Simulation summary

We ran hybrid DFT (HSE06) on the (10-11) surface of Li2CaAg2P2 (R-3m) (10.9 Å film) and found that its calculated E<sub>gap</sub> is 0.90 eV.
When MoRh<sub>2</sub> (Pnma, #62) is calculated with BEEF-vdW, the average DOS within approximately ±0.4 eV of the Fermi level is 0.720 states/eV per atom.
We ran DFT (r2SCAN) on a neutral Mo-on-Ru antisite (next to 3 Mo, 8 Ru and 1 W) in WMoRu6 (P-3m1) (48-atom cell) and found that its average DOS within approximately ±0.4 eV of the Fermi level is 0.944 states/eV per atom.
When Ta<sub>3</sub>WRu<sub>2</sub>(101) (P4/mmm, #123) (6.0 Å film) is calculated with hybrid DFT (HSE06), the average DOS within approximately ±0.2 eV of the Fermi level is 0.873 states/eV per atom.
We ran DFT-PBEsol on Ni<sub>3</sub>Co (P6<sub>3</sub>/mmc, #194) and found that its average DOS within approximately ±0.4 eV of the Fermi level is 1.377 states/eV per atom, its spin polarization near the Fermi level is -73.16 %, its isotropic shear modulus μ (Hill approximation) is 91.93 GPa, its Hill-averaged Young's modulus is 243.8 GPa, its elastic stiffness c11 is 384.6 GPa and its elastic stiffness c12 is 180.4 GPa.
When Zr<sub>3</sub>Pt<sub>2</sub>PdZn<sub>3</sub>(10-10) (P-62m, #189) (12.4 Å film) is calculated with DFT-PBEsol, the vacuum work function is 4.12 eV.
When BaCa<sub>2</sub>La<sub>3</sub>Ge<sub>3</sub>Sn<sub>3</sub> (C2, #5) is calculated with DFT (r2SCAN), the density ρ is 5.572 g cm⁻³, the mean nearest-neighbor separation is 3.008 Å, the a is 9.838 Å, the b lattice parameter is 11.65 Å, the unit cell dimension c is 6.439 Å and the β angle of the conventional unit cell is 102.6 °.
When a substitutional P impurity at the Si site (site 7 of 7) in SiC (Cm, #8) (14.3% P) is calculated with DFT-PBEsol, the average DOS within approximately ±0.4 eV of the Fermi level is 0.094 states/eV per atom.
We ran DFT (r2SCAN) on a neutral Rh vacancy defect in YRhAuAg (Pmmm, #47) (32-atom cell) and found that its average outward breathing displacement of the defect's nearest neighbours is 0.015 Å and its largest host-atom relaxation distance is 0.077 Å.
When RuPS(001) (P2<sub>1</sub>/c, #14) (10.8 Å film) is calculated with DFT (r2SCAN), the EA is 4.91 eV.
We ran DFT (r2SCAN) on LaRhPdSi<sub>2</sub>(100) (I-4m2, #119) (8.3 Å film) and found that its vacuum work function is 3.99 eV.
We ran DFT (r2SCAN) on Ru<sub>3</sub>Ir(100) (Imm2, #44) (4.1 Å film) and found that its average DOS within approximately ±0.2 eV of the Fermi level is 1.675 states/eV per atom.
We ran SevenNet-l3i5 (machine-learned potential) on Y<sub>3</sub>ZnGa<sub>2</sub>(110) (P4/mmm, #123) (9.9 Å film) and found that its specific surface energy is 0.72 J/m^2.
We ran DFT-PBEsol on a substitutional In impurity at the Ag site in wurtzite-stannite Ag<sub>2</sub>HgSnSe<sub>4</sub> (1 in 8) (remark: doubtful) and found that its substitution energy is 0.07 eV.
We ran r2SCAN+SOC on the (100) surface of Mg3Rh2Zn4 (C2/m) (4.2 Å film) and found that its average DOS within approximately ±0.2 eV of the Fermi level is 0.504 states/eV per atom.
When CaInBr<sub>3</sub>(110) (Cmcm, #63) (8.0 Å film) is calculated with optB86b-vdW, the calculated E<sub>g</sub>^dir is 2.967 eV.
We ran HSEsol on a substitutional Pt impurity at the Au site in La<sub>2</sub>AuIn<sub>8</sub> (P4/mmm, #123) (1 in 4) and found that its average DOS within approximately ±0.4 eV of the Fermi level is 0.347 states/eV per atom.
We ran r2SCAN+SOC on BaPt<sub>2</sub>As<sub>2</sub> (I4/mmm, #139) (remark: doubtful: it includes the strain energy of another functional's geometry) and found that its formation energy per atom is -0.84 eV/atom.
When Sr<sub>2</sub>AgGa (Amm2, #38) is calculated with hybrid DFT (HSE06), the average DOS within approximately ±0.4 eV of the Fermi level is 0.646 states/eV per atom.
We ran r2SCAN+SOC on a neutral Pd vacancy (12-fold site) in YPd5Sn (P4/mmm) (28-atom cell) and found that its average DOS within approximately ±0.4 eV of the Fermi level is 0.211 states/eV per atom.
We ran r2SCAN+D3(BJ) on an ultrathin sheet of Pt<sub>2</sub>PdSe<sub>6</sub> (P-31m, #162) (1 layer) and found that its EA is 4.61 eV.
When TaNi<sub>4</sub>Ga(010) (C2/m, #12) (11.7 Å film) is calculated with HISS, the average DOS within approximately ±0.2 eV of the Fermi level is 0.376 states/eV per atom.
When a neutral In vacancy defect (site 3 of 6) in In<sub>6</sub>Ga<sub>2</sub>N<sub>5</sub>As<sub>3</sub> (P3m1, #156) (48-atom cell) is calculated with DFT-PBEsol, the average DOS within approximately ±0.4 eV of the Fermi level is 0.244 states/eV per atom.
When VPd<sub>11</sub>(010) (Cmmm, #65) (5.8 Å film) is calculated with hybrid DFT (HSE06), the average DOS within approximately ±0.2 eV of the Fermi level is 0.711 states/eV per atom.